First-principles data

Task: estimate the a constant relaxation time in r2SCAN with spin-orbit coupling result for cubic TbNbRu₂ (Fm-3m) (temperature: 300, doping: 20).
Answer: Seebeck coefficient at 300 K and an electron concentration of 10²⁰ cm⁻³ in the constant relaxation time approximation -8 uV/K and Seebeck coefficient at 300 K and a hole concentration of 10²⁰ cm⁻³ in the constant relaxation time approximation -5 uV/K

Q: What does a constant relaxation time in r2SCAN with spin-orbit coupling give for NaCaBi (P63/mmc) (temperature: 300, doping: 20)?
A: The Seebeck coefficient at 300 K and an electron concentration of 10²⁰ cm⁻³ in the constant relaxation time approximation is -63 uV/K and the Seebeck coefficient at 300 K and a hole concentration of 10²⁰ cm⁻³ in the constant relaxation time approximation is 39 uV/K.